Calculated properties

HfTiNi$_2$GaBi (Fdd2, No. 43) | DFT-HSE06 | E$_f$ -0.54 eV/atom
Fr$_2$ZnCdSbAs (Cm, No. 8) | PET-MAD-S 1.6 (machine-learned potential) | E$_f$ -0.46 eV/atom
LaB8 (P6/mmm) | MACE-MPA-0 (machine-learned potential) | E$_f$ 0.44 eV/atom
BiSbSe$_2$Te (R3m, No. 160), sheet, 1-layer | PET-OMat-S+D3(BJ) (machine-learned potential) | E$_f$ -0.18 eV/atom
Ti$_5$WCo$_4$ (P4/mmm, No. 123) | SevenNet-l3i5 (machine-learned potential) | E$_f$ -0.38 eV/atom
Ni$_2$AgSn$_4$ (R$\bar{3}$m, No. 166) | DFT-HSE06 (remark: doubtful: it includes the strain energy of another functional's geometry) | E$_f$ -0.16 eV/atom
AuCu$_2$SiS$_4$ (I$\bar{4}$2m, No. 121) | DFT-HSE06 (remark: doubtful: it includes the strain energy of another functional's geometry) | E$_f$ -0.38 eV/atom
WRhPt$_3$Ni (Cmcm, No. 63) | DFT-PBEsol | E$_f$ -0.17 eV/atom
YPdAs (Pnma, No. 62) | DFT-PBEsol | E$_f$ -1.25 eV/atom
V$_3$SiC (Pnma, No. 62) | vdW-DF3-opt2 (remark: doubtful: it includes the strain energy of another functional's geometry) | E$_f$ -0.63 eV/atom
BaPdP (I4$_1$md, No. 109) | TM (remark: doubtful: it includes the strain energy of another functional's geometry) | E$_f$ -0.89 eV/atom
BaSr (Fd-3m) | MS1 (remark: doubtful: it includes the strain energy of another functional's geometry) | E$_f$ 0.02 eV/atom
K$_2$MnI$_5$Cl (I4mm, No. 107) | PET-OMat-S (machine-learned potential) | E$_f$ -1.04 eV/atom
HfNbV2C4 (R3m) | rev-vdW-DF2 (remark: doubtful: it includes the strain energy of another functional's geometry) | E$_f$ -0.66 eV/atom
Rh$_5$Pt (P4/mmm, No. 123) | PET-OMAD-S (machine-learned potential) | E$_f$ -0.01 eV/atom
SnGeBi$_4$Se$_8$ (Cm, No. 8) | PET-MAD-S 1.6+D3(BJ) (machine-learned potential) | E$_f$ -0.39 eV/atom